First-principles data

When intermetallic Co3Au3Ag2 (Pm) (on the lattice of Co3Au3In2) is calculated with DFT (PBEsol), the magnetization M is 0.00 μB per atom.

We ran hybrid DFT (HSE06) on CoNi2Ge (P4/mmm) and found that its magnetization M is 0.44 μB per atom.

When layered lithium chromium oxide (R-3m) is calculated with DFT (r2SCAN) (remark: not the ground state), the magnetization M is 0.75 μB per atom.

We ran hybrid DFT (HSE06) on CrIn2S2Se2 (Imma) (spins ferromagnetic) and found that its magnetization M is 0.55 μB per atom.

We ran DFT (PBEsol) on intermetallic Hf3TaFe4 (P4/mmm) and found that its magnetization M is 0.12 μB per atom.

We ran HSE03 on GdPd2Si2 (I4/mmm) (-4.5% uniaxial strain along [001]) and found that its magnetization M is 1.42 μB per atom.

We ran vdW-DF-cx on BaMn2NP (Cmcm) (remark: not the ground state) and found that its magnetization M is 0.47 μB per atom.

When MnCu4Al5 (P4/mmm) (on the lattice of MnCu4Zn5) is calculated with DFT (PBEsol), the magnetization M is 0.23 μB per atom.

When D03-ordered triiron aluminide (-3.6% uniaxial strain along [111], other dimensions held) is calculated with HISS (remark: doubtful: the cells may be in different spin or electronic states, so their differences needn't come from the stated change), the magnetization M is 2.06 μB per atom. Experiment gives unstrained Fe3Al (Fm-3m) a saturation moment per atom of 1.3 μB.

We ran BEEF-vdW on intermetallic CrPt4Ag3 (I4/mmm) and found that its magnetization M is 0.40 μB per atom.

We ran BLYP on CsYMnCl6 (P-31m) and found that its magnetization M is 0.56 μB per atom.

When intermetallic Fe3Ir2Pt4Ni3 (P2/m) is calculated with DFT (r2SCAN), the magnetization M is 1.31 μB per atom.

We ran DFT (r2SCAN) on SrMnAs (P4/nmm) (at 4.5 GPa) (remark: doubtful: the cell isn't fully relaxed) and found that its magnetization M is 0.95 μB per atom.

We ran BEEF-vdW on intermetallic FeCoPd4Ni10 (C2/m) (+1% uniaxial strain along [010]) and found that its magnetization M is 0.73 μB per atom.

We ran DFT (r2SCAN) on C14H24N2NiO15P4 (C2/c) and found that its magnetization M is 0.03 μB per atom.

When the manganese rhodium cobalt silicide MnRhCoSi (F-43m) (-2% biaxial strain in the (001) plane) is calculated with DFT (r2SCAN), the magnetization M is 1.25 μB per atom.